formula, space group, system, functional, remark, result, experiment
Ca-Au-Ga compound Ca2AuGa3, Cm, -, DFT-r2SCAN, -, electron-phonon coupling constant λ 0.404; electrons' mean free path at 300 K 7.198 nm, -
Nb-Ru compound NbRu3, P63/mmc, -, r2SCAN+rVV10, -, density of states within about 0.2 eV of the Fermi level 1.287 states/eV per atom, -
SnGe3, P3m1, -3% uniaxial strain along [11-20], GFN1-xTB (tight binding), -, volume 25.8 Å³ per atom, -
3R-InSe, -, uniaxially strained by -0.8% along [11-20], r2SCANh, -, theoretical band gap 1.31 eV, "unstrained InSe (γ, R3m): band gap = 1.29 eV"
indium gallium arsenide InGa3As4, Pmm2, "+1% (010) biaxial strain, out-of-plane dimension fixed", AM05, -, "energy relative to the unstrained cell 2.155 meV/atom; mean in-plane stress, positive in tension 1.335 GPa", -
Al4AsSb3, P-4m2, uniaxially strained by +2% along [100], DFT-PBEsol, -, theoretical smallest direct gap 0.725 eV, -
Ca4NPTe, Cmcm, -, DFT (LDA), -, volume 23.0 Å³ per atom, -
zirconium iron oxide Zr3FeO, Pm-3m, -, rSCAN, not the ground state, density of states within about 0.2 eV of the Fermi level 0.801 states/eV per atom; spin polarisation near the Fermi level -24.99 %; largest spin moment on one atom 3.031 μB, -
Ti2RhNi, P4/mmm, -, DFT-HSE06, -, theoretical band gap 0.00 eV, -
RbLi2SeCl, I4mm, -, PET-OMAD-S (machine-learned potential), -, bulk modulus 19 GPa, -
Ag-Zr-Zn-Sn compound AgZrZnSn, Pmmm, -, DFT-PBEsol, -, bulk modulus 110 GPa, -
Sn4PN7, R3, -, HLE17, doubtful, mean electron effective mass 0.56 electron masses, -
MgCd, P4/mmm, on the lattice of PdCd, DFT-HSE06, -, density of states within about 0.2 eV of the Fermi level 0.250 states/eV per atom, -
gallium nitride GaN, P42/mnm, -, RPA@r2SCAN, -, formation energy -0.57 eV per atom, "GaN (P63mc): formation enthalpy = -37.7 kcal/mol (standard heat of formation extracted from N2 equilibrium pressure curve, equilibrium N2 pressure)"
tungstenite (WS2), P63/mmc, "+3% [11-20] uniaxial strain, lateral dimensions fixed", r2SCAN+rVV10, -, theoretical smallest direct gap 1.695 eV, "unstrained WS2 (P63/mmc): smallest direct gap = 1.98 eV (300 K, A exciton transition energy, exciton binding not added)"
strontium bismuth antimonide Sr2BiSb2, Immm, keeping the Ba2BiSb2 lattice, DFT-HSE06, without LO-TO splitting, highest zone-center phonon frequency 122 cm⁻¹, -